We ran r²SCAN on the (110) surface of orthorhombic Sr2Mn2O5 (space group Pbam) and found that its surface energy per unit area is 1.27 J/m².